SrHOCl (P3m1, #156) was studied in PBEsol, where its E − E(C2/m) equals 22.61 meV per atom.
SmFe2C2 (I4/mmm, #139) was studied in HSE06, where its average volume per atom equals 11.6 Å^3/atom.
KNiGaF6 (P312, #149) was studied in SCAN0, where its strong-absorption onset (α = 10 μm⁻¹) equals 11.53 eV, its reflectance at 589 nm equals 1.910 %, its refractive index at 589 nm equals 1.321, its optical constant k at λ = 589 nm equals 0.000, its refractive index at 193 nm equals 1.354 and its optical constant k at λ = 193 nm equals 0.000.
InAu2Sb (P-1) was studied in MACE-MPA-0 (machine-learned potential), where its polycrystalline transverse sound velocity equals 1.118 km/s and its elastic-constant Debye temperature TD equals 132.9 K.
Within PBEsol, CoCu (Pm-3m, #221) is found to have an average volume per atom of 10.9 Å^3/atom.
In3AsSb2 (P-3m1, #164) (+0.8% uniaxial deformation along [0001]) was studied in BLYP, where its DOS within ~0.4 eV of EF equals 0.547 states/eV per atom.
Within PET-OMat-S (machine-learned potential), Hf2OsIn (P4/mmm) (on the lattice of Hf2FeIn) is found to have an elastic tensor component C44 of 51.39 GPa, a Voigt-Reuss-Hill Poisson ratio ν_VRH of 0.350, a speed of sound (longitudinal, polycrystalline) of 3.915 km/s, a polycrystalline transverse sound velocity of 1.882 km/s and an elastic-constant Debye temperature TD of 236.8 K.
OsGaO4 (P21/c) (-1% biaxial strain in the (100) plane) was studied in PBEsol, where its DOS within ~0.4 eV of EF equals 0.554 states/eV per atom, its strain-induced change in total energy equals 2.935 meV per atom and its average of the two in-plane principal stresses (tension taken as positive) equals -4.239 GPa.
Within PBEsol, Ce2PdGe (P21/m) is found to have an average volume per atom of 23.1 Å^3/atom.
Within TM, BaSrCo4P8 (P4/mmm) (+3% biaxial strain in the (001) plane) is found to have a reflectance at 589 nm of 44.29 %, a refractive index at 589 nm of 3.144, an optical constant k at λ = 589 nm of 2.324, a refractive index at 193 nm of 2.012 and an optical constant k at λ = 193 nm of 2.000.
Cu3BrI2 (Imm2) was studied in r2SCAN, where its heat of formation equals -0.36 eV atom⁻¹.
Within WC, MnGaSbS (R3m, #160) (remark: not the ground state) is found to have a net spin moment of 1.24 μ_B/atom.
ordered Sn0.5Ge2.5C (Pmm2, #25) was studied in r2SCAN, where its DOS within ~0.2 eV of EF equals 0.038 states/eV per atom.
Within r2SCAN+rVV10, Nb9AsO25 (P4/n, #85) (+3% uniaxial deformation along [110]) is found to have an orientationally averaged effective hole mass (harmonic average) of 3.336 m_e, a strain-induced change in total energy of 7.903 meV per atom and a uniaxial tensile stress (negative in compression) of 6.201 GPa.
BeZn4S3Se2 (R3m, #160) was studied in MACE-MPA-0 (machine-learned potential) (remark: without LO-TO splitting), where its maximum zone-center phonon frequency (no LO-TO splitting) equals 547 cm^-1.
VTaSi (I4/mmm) (on the lattice of ZrTaSi) was studied in PBEsol, where its DOS within ~0.2 eV of EF equals 1.074 states/eV per atom.